{"compound": "alpha-quartz SiO₂", "system": "interstitial H atom paired with a C-on-Si substitution, charge 0, spin 1/2, about C1 symmetry, nucleus: O with 1 C at 1.38 Å and 1 Si at 1.65 Å, 1.38 Å from the atom with the most spin", "method": "r2SCAN on HSE06 geometries", "remark": "this charge is never the stable one; in a test radical the isotropic part was over 25% off the all-electron value", "¹⁷O A_iso [MHz]": -19.3, "¹⁷O dipolar hyperfine coupling T (A∥ = a_iso + 2T) [MHz]": -16.2}
{"compound": "HfO₂", "space_group": "Pca2₁, No. 29", "system": "interstitial H atom paired with an interstitial H atom, charge +1, spin 1/2, about C1 symmetry, nucleus: O with 4 Hf at 2.12 to 2.21 Å, 2.55 Å from the atom with the most spin", "method": "PBEsol on HSE06 geometries", "remark": "this charge is never the stable one; the electron may be partly the host's own", "¹⁷O A_iso [MHz]": -11.5, "¹⁷O dipolar hyperfine coupling T (A∥ = a_iso + 2T) [MHz]": -3.94, "¹⁷O quadrupole coupling constant [MHz]": -1.35, "Voronoi atomic spin population ρ [electrons]": 0.038}
{"compound": "sapphire (Al₂O₃)", "system": "interstitial O, charge +1, spin 1/2, about C1 symmetry, nucleus: O with 1 O at 1.33 Å and 3 Al at 1.90 to 2.08 Å, 1.33 Å from the atom with the most spin", "method": "HSE", "¹⁷O A_iso [MHz]": -18.0, "¹⁷O dipolar hyperfine coupling T (A∥ = a_iso + 2T) [MHz]": -36.5, "¹⁷O quadrupole coupling constant [MHz]": -15.1, "η_EFG": 0.47, "Voronoi atomic spin population ρ [electrons]": 0.178, "integrated s spin density inside the atomic PAW sphere [electrons]": 0.003}
{"compound": "anatase TiO2", "space_group": "I41/amd", "system": "Cu on Ti's site, charge +1, spin 2, about Cs symmetry, nucleus: O with 2 Ti at 1.92 Å and 1 Cu at 1.96 Å, 1.96 Å from the atom with the most spin", "method": "r2SCAN on HSE06 geometries", "remark": "a lower, rearranged state exists; in a test radical the isotropic part was over 25% off the all-electron value", "¹⁷O A_iso [MHz]": -15.0, "¹⁷O dipolar hyperfine coupling T (A∥ = a_iso + 2T) [MHz]": -8.80}
{"compound": "beta-Ga₂O₃", "system": "Mg-on-Ga substitution, charge +1, spin 1, on the Ga site with 6 O at a mean 2.00 Å, about C1 symmetry, nucleus: O with 3 Ga at 1.90 to 2.05 Å, 4.64 Å from the atom with the most spin", "method": "DD-PBE0 on HSE06 geometries", "¹⁷O A_iso [MHz]": -35.9, "¹⁷O dipolar hyperfine coupling T (A∥ = a_iso + 2T) [MHz]": -32.1, "¹⁷O quadrupole coupling constant [MHz]": -2.64, "Voronoi atomic spin population ρ [electrons]": 0.390}
{"compound": "ZnGaInO₄", "space_group": "P2/m, No. 10", "system": "interstitial F atom paired with an Al-on-Ga substitution, Ga and Zn ordered in rows, charge +2, spin 3/2, about C1 symmetry, nucleus: O with 1 Ga at 1.85 Å and 1 Al at 1.96 Å, with the most spin", "method": "DD-PBE0 on HSE06 geometries", "¹⁷O A_iso [MHz]": -16.2, "¹⁷O dipolar hyperfine coupling T (A∥ = a_iso + 2T) [MHz]": -38.1, "¹⁷O quadrupole coupling constant [MHz]": -12.1, "Voronoi atomic spin population ρ [electrons]": 0.737}
{"compound": "ZnO", "system": "Ag-on-Zn substitution, charge +1, spin 1, about Cs symmetry, nucleus: O with 3 Zn at 1.95 to 2.00 Å and 1 Ag at 2.09 Å, 2.09 Å from the atom with the most spin, mean of 2 alike", "method": "HSE", "¹⁷O A_iso [MHz]": -11.9, "¹⁷O dipolar hyperfine coupling T (A∥ = a_iso + 2T) [MHz]": -13.3, "¹⁷O quadrupole coupling constant [MHz]": -2.56, "η_EFG": 0.17, "Voronoi atomic spin population ρ [electrons]": 0.195, "integrated s spin density inside the atomic PAW sphere [electrons]": 0.004}
{"compound": "Si₂N₂O", "space_group": "Cmc2₁, No. 36", "system": "N vacancy defect paired with a C-on-N substitution, charge +3, spin 1/2, about C1 symmetry, nucleus: O with 2 Si at 1.62 to 1.63 Å, 2.79 Å from the atom with the most spin", "method": "HSE", "¹⁷O A_iso [MHz]": -5.52, "¹⁷O dipolar hyperfine coupling T (A∥ = a_iso + 2T) [MHz]": -4.40, "¹⁷O quadrupole coupling constant [MHz]": -5.18, "η_EFG": 0.15, "Voronoi atomic spin population ρ [electrons]": 0.025, "integrated s spin density inside the atomic PAW sphere [electrons]": 0.001}
{"compound": "monoclinic ZrO2", "space_group": "P21/c", "system": "Cl on O's site, charge +2, spin 1/2, on the O site with 3 Zr at a mean 2.09 Å, about C1 symmetry, nucleus: O with 3 Zr at 2.15 to 2.33 Å and 1 Cl at 2.40 Å, with the most spin", "method": "r2SCAN on HSE06 geometries", "remark": "this charge is never the stable one; in a test radical the isotropic part was over 25% off the all-electron value", "¹⁷O A_iso [MHz]": -83.8, "¹⁷O dipolar hyperfine coupling T (A∥ = a_iso + 2T) [MHz]": -103}